Formula	Symmetry	Case	Theory	Remark	Result
Cs2Sr2PAs	P4mm	neutral Sr vacancy, 24-atom cell, from the pure elements	DFT-LDA	doubtful: it includes the strain energy of another functional's geometry	defect formation energy 4.2 eV
Pd16ON31	R3	-	AM05	-	computed gap between filled and empty levels 0.000 eV